crystal  system  method  remark  result
pristine Cu(100)  ordered monolayer of the amine C4H11N (R-NH2 → RNH2*, R = butyl), 4.51 molecules/nm², 2 per cell  BEEF-vdW on rev-vdW-DF2 geometries  not checked against measurements; not every molecule is bonded to the surface  reaction energy per molecule relative to the uncoated surface and gas-phase molecules (negative = favorable) -0.68 eV
pristine Au(111)  ordered monolayer of the thiol C2H6S (R-SH → RS* + ½ H2, R = ethyl), 3.92 molecules/nm², 2 per cell  rev-vdW-DF2  not checked against measurements; without the metal adatoms that real thiolates bind; without the herringbone reconstruction  reaction energy per molecule relative to the uncoated surface and gas-phase molecules (negative = favorable) -0.66 eV; reaction energy per unit area relative to the uncoated surface and gas-phase molecules (negative = favorable) -2.6 eV/nm²
pristine W(110)  ordered monolayer of the alkyne C6H10 (R-C≡CH → RCC* + ½ H2, R = butyl), 4.04 molecules/nm², 2 per cell  BEEF-vdW on rev-vdW-DF2 geometries  not checked against measurements  reaction energy per molecule relative to the uncoated surface and gas-phase molecules (negative = favorable) -3.49 eV; work function Φ of the uncoated substrate 5.07 eV
bare Co(0001)  ordered monolayer of the thiol C11H24S (R-SH → RS* + ½ H2, R = undecyl), 4.76 molecules per nm², 1 per cell  rev-vdW-DF2  not checked against measurements  reaction energy per molecule relative to the uncoated surface and gas-phase molecules (negative = favorable) -2.57 eV; reaction energy per unit area relative to the uncoated surface and gas-phase molecules (negative = favorable) -12.2 eV/nm²; work function Φ of the uncoated substrate 5.22 eV
pristine Ru(0001)  ordered monolayer of the carboxylic acid C12H24O3 (R-COOH → RCOO* + ½ H2, R = 11-hydroxyundecyl), 3.97 molecules/nm², 1 per cell  optB88-vdW on rev-vdW-DF2 geometries  not checked against measurements  reaction energy per molecule relative to the uncoated surface and gas-phase molecules (negative = favorable) -2.67 eV
uncoated TiN(100) substrate  ordered monolayer of the thiol C10H5F17S (R-SH → RS* + ½ H2, R = 1H,1H,2H,2H-perfluorodecyl), 3.74 molecules/nm², 2 per cell  r2SCAN+rVV10 on rev-vdW-DF2 geometries  not checked against measurements  reaction energy per molecule relative to the uncoated surface and gas-phase molecules (negative = favorable) -2.10 eV; work function Φ of the uncoated substrate 2.78 eV
(001) face of bare monoclinic WO3  ordered monolayer of the phosphonic acid C18H39O3P (R-PO(OH)2 → RPO3H* + H*, R = octadecyl, H* on a surface anion), 1.84 molecules/nm², 1 per cell  BEEF-vdW on rev-vdW-DF2 geometries  not checked against measurements; protons moved, so the layer isn't quite the equation's product  reaction energy per molecule relative to the uncoated surface and gas-phase molecules (negative = favorable) -2.70 eV
uncoated Cu2O(111) substrate  ordered monolayer of the phosphonic acid C6H2F5O3P (R-PO(OH)2 → RPO3H* + H*, R = pentafluorophenyl, H* on a surface anion), 2.15 molecules/nm², 2 per cell  r2SCAN+rVV10 on rev-vdW-DF2 geometries  not checked against measurements; a non-stoichiometric surface may be more stable; a proton has passed between the heads, so the equation gives their average form; includes a rearrangement of the surface  reaction energy per molecule relative to the uncoated surface and gas-phase molecules (negative = favorable) -2.88 eV
β-Si3N4(0001) with 6.0 OH and 6.0 NH per nm²  ordered monolayer of the silanetriol C8H20O3Si (O-H* + R-Si(OH)3 → O-Si(OH)2R* + H2O, R = octyl), 2 molecules per nm², 1 per cell  optB88-vdW on rev-vdW-DF2 geometries  not checked against measurements; the silanes aren't cross-linked  reaction energy per molecule relative to the uncoated surface and gas-phase molecules (negative = favorable) -1.55 eV
bare Mo(110)  ordered monolayer of the amine C18H39N (R-NH2 → RNH2*, R = octadecyl), 4.77 molecules per nm², 1 per cell  rev-vdW-DF2  not checked against measurements  reaction energy per molecule relative to the uncoated surface and gas-phase molecules (negative = favorable) -2.50 eV; reaction energy per unit area relative to the uncoated surface and gas-phase molecules (negative = favorable) -11.9 eV/nm²; work function Φ of the uncoated substrate 4.82 eV
(-111) face of bare monoclinic HfO2  ordered monolayer of the phosphonic acid C10H6F17O3P (R-PO(OH)2 → RPO3H* + H*, R = 1H,1H,2H,2H-perfluorodecyl, H* on a surface anion), 2.29 molecules/nm², 1 per cell  rev-vdW-DF2  not checked against measurements; protons moved, so the layer isn't quite the equation's product  reaction energy per molecule relative to the uncoated surface and gas-phase molecules (negative = favorable) -4.26 eV; reaction energy per unit area relative to the uncoated surface and gas-phase molecules (negative = favorable) -9.8 eV/nm²
H-terminated Si(111) (one H per surface Si atom)  ordered monolayer of the alkene C6H12 (Si-H* + R-CH=CH2 → Si-CH2CH2R*, R = butyl), 3.91 molecules/nm², 2 per cell  rev-vdW-DF2  not checked against measurements  reaction energy per molecule relative to the uncoated surface and gas-phase molecules (negative = favorable) -1.67 eV; reaction energy per unit area relative to the uncoated surface and gas-phase molecules (negative = favorable) -6.5 eV/nm²
bare Ag(111)  ordered monolayer of the carboxylic acid C19H38O2 (R-COOH → RCOO* + ½ H2, R = octadecyl), 5.56 molecules per nm², 2 per cell  rev-vdW-DF2  not checked against measurements  reaction energy per molecule relative to the uncoated surface and gas-phase molecules (negative = favorable) -1.72 eV; reaction energy per unit area relative to the uncoated surface and gas-phase molecules (negative = favorable) -9.6 eV/nm²; work function Φ of the uncoated substrate 4.77 eV
clean (0001) facet of α-phase Al2O3  ordered monolayer of the alcohol C4H10O (R-OH → RO* + H*, R = butyl, H* on a surface anion), 5.11 molecules/nm², 1 per cell  rev-vdW-DF2  not checked against measurements  reaction energy per molecule relative to the uncoated surface and gas-phase molecules (negative = favorable) -1.93 eV; reaction energy per unit area relative to the uncoated surface and gas-phase molecules (negative = favorable) -9.9 eV/nm²
pristine (101) face of TiO2 in the anatase structure  ordered monolayer of the amine C6H7N (R-NH2 → RNH2*, R = phenyl), 2.58 molecules/nm², 1 per cell  BEEF-vdW on rev-vdW-DF2 geometries  not checked against measurements  reaction energy per molecule relative to the uncoated surface and gas-phase molecules (negative = favorable) -1.07 eV
(101) face of α-cristobalite (SiO2) bearing 4.9 single silanol groups per square nanometre  ordered monolayer of the aminosilane C15H35NSi (O-H* + R-SiMe2(NMe2) → O-SiMe2R* + HNMe2, R = undecyl), 2.45 molecules/nm², 2 per cell  optB88-vdW on rev-vdW-DF2 geometries  not checked against measurements  reaction energy per molecule relative to the uncoated surface and gas-phase molecules (negative = favorable) -2.01 eV